Calculated properties

* molybdenum (110) (clean starting surface, added fluorine coverage 7.2 nm⁻²), recoil ejection of MoF from the surface, collective kick of the MoF unit (shared ligands in) along the surface normal, outward, 10 Mo–Mo, 1 Mo–F and 2 F–Mo bonds to the surface, Mo at −1.40 Å relative to the highest atom, 0.84 nm² cell, 0 K, one 9.206 eV trajectory: r2SCAN molecular dynamics ΔPE at 14.59 fs 1.50 eV, ΔPE at 30.01 fs 3.04 eV, ΔPE at 47.19 fs 4.21 eV, ΔPE at 65.82 fs 5.13 eV, ΔPE at 90.7 fs 6.40 eV, ΔPE at 120.12 fs 6.93 eV
* copper (111) (clean starting surface, added oxygen coverage 1.5 nm⁻²), recoil ejection of CuO from the surface, single trajectory, E_recoil = 7.744 eV, whole-group kick of CuO (shared ligands counted) outward along the surface normal, 9 Cu-Cu + 2 O-Cu anchoring bonds, Cu depth 1.09 Å below the highest atom, 0.66 nm² cell at 0 K: r2SCAN molecular dynamics ΔPE at 13.43 fs 0.92 eV, ΔPE at 26.17 fs 1.79 eV, ΔPE at 41.91 fs 2.35 eV, ΔPE at 61.77 fs 3.28 eV, ΔPE at 81.8 fs 3.96 eV, ΔPE at 100.89 fs 4.62 eV
* NH2/NH-bearing β-Si3N4(0001) (6.0 and 6.0 per nm² respectively) after 6.0 exchanges per nm² of NH2 for Cl, one impact of a neutral 25 eV Ar atom, polar angle 0°, aim 0.1 Å from highest Si, trajectory clearing Cl at 1.7 Å above the top by 1.00 Å and Si at 0.1 Å below the top by 0.10 Å, T_slab = 0 K, depth origin at the host's highest atom, positive downward: r2SCAN molecular dynamics (remark: one trajectory, not a mean) ΔPE at 37.6 fs 5.29 eV, ΔPE at 49.6 fs 13.42 eV, ΔPE at 112.5 fs 11.43 eV, ΔPE at 156 fs 10.42 eV, ΔPE at 177 fs 9.18 eV, ΔPE at 214.5 fs 7.82 eV
* initially clean Ge(100)-p(2×2) (asymmetric dimers) with 1.6 O/nm² added, recoil ejection of Ge from the surface, single MD trajectory, 5.984 eV outward normal recoil of Ge (3 Ge-Ge, 2 Ge-O surface bonds, depth 0.82 Å below the top atom), cell area 1.28 nm², 0 K: r2SCAN molecular dynamics ΔPE at 14.63 fs 0.95 eV, ΔPE at 27.8 fs 1.99 eV, ΔPE at 45.05 fs 2.15 eV, ΔPE at 62.99 fs 2.40 eV, ΔPE at 83.99 fs 3.34 eV, ΔPE at 110.99 fs 4.20 eV